When Hg₃MgTe₄ in I-42m is calculated with r2SCAN and r2SCAN+rVV10, the electronic permittivity is 10.5, the ionic permittivity is 7.06, the refractive index is 3.23, the birefringence is 0.016, the reflectance below the gap is 0.278 and the electronic polarisability is 49.8 Å³ per formula unit.

We ran r2SCAN and r2SCAN+rVV10 on AlGeSe in R-3m and found that its electronic permittivity is 7.56, its ionic permittivity is 1.64, its refractive index is 2.75, its birefringence is 0.427, its reflectance below the gap is 0.218 and its electronic polarisability is 11.9 Å³ per formula unit.

When BiFO₄S in C2/m is calculated with r2SCAN, the electronic permittivity is 3.17, the ionic permittivity is 12.2, the refractive index is 1.78, the birefringence is 0.055, the reflectance below the gap is 0.079 and the electronic polarisability is 10.3 Å³ per formula unit.

When Se₃SrZr in Pnma is calculated with r2SCAN and r2SCAN+rVV10, the electronic permittivity is 8.38, the ionic permittivity is 18.0, the refractive index is 2.90, the birefringence is 0.361, the reflectance below the gap is 0.237 and the electronic polarisability is 21.9 Å³ per formula unit.